Simulation summary

an optimally tuned hybrid (PBE-based) predicts that spinel ZnSc2O4 has a tuned fraction of short-range exact exchange of 27.0 % and a spatial spread of the Wannier orbital on which the hybrid functional is tuned of 1.09 Å².